Simulation summary

ordered Cd₀.₅Zn₀.₅S₀.₇₅Se₀.₂₅ in #160, (112̄0)-oriented surface, 8.0 Å thick layer; r²SCAN; E_surf: 0.42 J/m^2
SrSiO₃ in #33, (010)-oriented surface, 11.3 Å thick layer; LDA (remark: doubtful: it includes the strain energy of another functional's geometry); E_surf: 0.75 J/m^2
Au₂AgAl in #123, (110)-oriented surface, 8.7 Å thick layer; SOGGA (remark: doubtful: it includes the strain energy of another functional's geometry); E_surf: 1.18 J/m^2
K₂CdGeSe₄ in #121, (100)-oriented surface, 11.9 Å thick layer; HSE06; E_surf: 0.19 J/m^2
BaAl₂Sn₂ in #129, (100)-oriented surface, 5.1 Å thick layer; r2SCAN+SOC; E_surf: 0.53 J/m^2
ScHf₂Zn₉ in #12, (100)-oriented surface, 12.5 Å thick layer; r2SCAN+SOC (remark: doubtful: it includes the strain energy of another functional's geometry); E_surf: 1.57 J/m^2
La₂Sc in #155, (101̄0)-oriented surface, 3.6 Å thick layer; BEEF-vdW (remark: doubtful: it includes the strain energy of another functional's geometry); E_surf: 0.98 J/m^2
CaBi2O4 in C2/m, (001) surface, 6.1 Å film; HSE03 (remark: doubtful: it includes the strain energy of another functional's geometry); E_surf: 0.19 J/m^2
SnAs in P63/mmc, (10-10) surface, 10.3 Å film; PBEsol; E_surf: 0.58 J/m^2
CsCaMnCl₆ in #5, (100)-oriented surface, 10.4 Å thick layer; HSE06; E_surf: 0.13 J/m^2
Sc₂ZrAl₆ in #191, (101̄0)-oriented surface, 13.3 Å thick layer; PBEsol; E_surf: 1.40 J/m^2
CuCoS₂ in #166, (112̄0)-oriented surface, 14.9 Å thick layer; TM (remark: doubtful: it includes the strain energy of another functional's geometry); E_surf: 0.91 J/m^2
CsMo₃Te₃ in #176, (101̄0)-oriented surface, 8.7 Å thick layer; r²SCAN; E_surf: 0.15 J/m^2
TaPd₃ in #59, (100)-oriented surface, 11.3 Å thick layer; r2SCAN+SOC (remark: doubtful: it includes the strain energy of another functional's geometry); E_surf: 1.91 J/m^2
SrIrCuZn in #160, (112̄0)-oriented surface, 6.4 Å thick layer; r²SCAN; E_surf: 1.16 J/m^2
SrAuCuSi2 in I-4m2, (100) surface, 6.4 Å film; vdW-DF3-opt2 (remark: doubtful: it includes the strain energy of another functional's geometry); E_surf: 1.17 J/m^2